First-principles data

* Nb5Fe in P4/mmm: HSE06 DOS within ~0.2 eV of EF 0.832 states/eV per atom, spin polarization around the Fermi energy 3.52 %, largest local magnetic moment (spin contribution) 2.841 μ_B
* TaNbCSe2 in C2/m: HISS DOS within ~0.2 eV of EF 0.152 states/eV per atom